When the (100) surface plane of BeZnS$_{2}$ (Pna2$_{1}$) (15.5 Å film) is calculated with HSE06, the mean distance to the nearest neighbour is 2.130 Å, the distance between the film's outermost nuclei is 13.93 Å and the shortest distance between two atoms is 1.964 Å.